First-principles data

Measurements on Rb2GeF6 (phase not stated) find a refractive index of 1.3961 (at 589 nm, middle principal value).
Q: What does r²SCAN, of the electrons alone, at long wavelengths give for Rb₂GeF₆ (space group P-3m1)?
A: The birefringence is 0.015 and the refractive index is 1.451.

Task: estimate the HSE06, of the electrons alone, at long wavelengths result for Cs₂ZrO₃ (space group Cmcm).
Answer: birefringence 0.057 and refractive index 1.782

In experiments on K2ZrF6 (C2/c), the refractive index is 1.465 (monoclinic, at 589 nm, single value listed for a biaxial crystal).
Task: estimate the r²SCAN, of the electrons alone, at long wavelengths result for K₂ZrF₆ (space group C2/c).
Answer: birefringence 0.031 and refractive index 1.508

Q: What does r²SCAN, of the electrons alone, at long wavelengths give for Na2SnF6 (space group P42/mnm)?
A: The birefringence is 0.011 and the refractive index is 1.383.